Calculated properties

According to r²SCAN, P on Ta's site at the top of the slip by 1/2[1-11] on (110) in Ta (Im-3m) (remark: not checked against measurements) has a segregation energy (on the site nearest the fault plane, negative if bound) of -0.722 eV and a change in the fault energy per 1% of sites (estimated for a dilute random solution) of -23.4 mJ/m².

According to rev-vdW-DF2, the Zn_Al defect in the topmost plane of the Al-terminated (100) surface of NiAl (remark: this method missed its lab check on pure metals) has a segregation energy (from the like site 5.7 Å deep, negative if this site is favored) of -0.67 eV.

At the r2SCAN+rVV10 on rescaled rev-vdW-DF2 geometries level, substitutional Zr at the Co site 0.1 Å below the Co/Si-terminated CoSi(100) surface (remark: the same calculation in rev-vdW-DF2 missed its lab check on pure metals; the slab may have a lower magnetic state) shows a segregation energy (from the like site 4.3 Å deep, negative if this site is favored) of -3.26 eV.

At the r2SCAN (VASP) level, substitutional O on the Si site at the (3,1) single Shockley stacking fault on the (0001) plane in SiC (P6_3mc) (4H polytype, Zhdanov stacking sequence running towards the silicon face, in the 0 charge state) (remark: not checked against measurements) shows a segregation energy (on the site nearest the fault plane, negative if bound, from the bulk's hexagonal site) of 0.012 eV and a segregation energy (on the lowest site near the fault, negative if bound, from the bulk's hexagonal site) of -0.013 eV.

At the r²SCAN level, Ir replacing Ti at the I_2 fault, (0001) plane, in Ti (P6_3/mmc) (remark: not checked against measurements; this method probably overstates the magnetism) shows a segregation energy (on the site nearest the fault plane, negative if bound) of -0.174 eV and a segregation energy (on the lowest site near the fault, negative if bound) of -0.232 eV.

At the r2SCAN+rVV10 on rescaled rev-vdW-DF2 geometries level, the Mg_Sc defect in the topmost plane of the Sc-terminated (010) surface of ScSi (axes c < a < b) (remark: the same calculation in rev-vdW-DF2 missed its lab check on pure metals; reference state: run without spin, though it may be magnetic) shows a segregation energy (from the like site 4.8 Å deep, negative if this site is favored) of -0.58 eV.

According to r2SCAN (VASP), substitutional Au solute on the Ag site at a coherent (111) twin boundary in Ag (Fm-3m) (remark: not checked against measurements) has a segregation energy (on the site nearest the fault plane, negative if bound) of 0.003 eV and a segregation energy (on the lowest site near the fault, negative if bound) of 0.001 eV.